| crystal | symmetry | case | experiment | method | remark | result |
|---|---|---|---|---|---|---|
| GeSi2O6 | C222 | +3% uniaxial strain along [010], other dimensions held | - | DFT-PBE | - | elastic strain energy 5.729 meV per atom; uniaxial normal stress (compression negative) 4.142 GPa |
| double perovskite Cs2AgSbBr6 | Fm-3m | - | band gap = 1.64 eV (double perovskite, indirect) | DFT (LDA) | - | theoretical Eg 0.5 eV |
| Ba3RuMn2O9 | Cm | - | - | PBE+U | - | cell length a 10.20 angstrom; lattice parameter b 5.745 angstrom; unit-cell edge length c 8.006 angstrom; β (conventional cell) 115.3 degrees |
| cubic perovskite BaZrO3 | - | - | band gap = 5.3 eV (cubic perovskite) | DFT-HSE06 | - | theoretical Eg 4.6 eV |
| PbSiO4 | Cmmm | - | - | SCAN | - | theoretical minimum vertical band gap 0.539 eV |
| CuAlO2 | Pna2_1 | biaxially strained by +1% in the (010) plane | - | DFT-PBEsol | - | electron effective mass 0.66 m₀ |
| AlCu | R-3m | - | AlCu (C2/m): formation enthalpy = -9.5 kcal/mol (298 K) | MACE-MPA-0 (machine-learned potential) | - | enthalpy of formation -0.1 eV per atom |
| PbGeSiN4 | Pm | - | - | DFT-PBE | doubtful | directional harmonic mean hole mass ⟨1/mh*⟩⁻¹ 1.385 m₀ |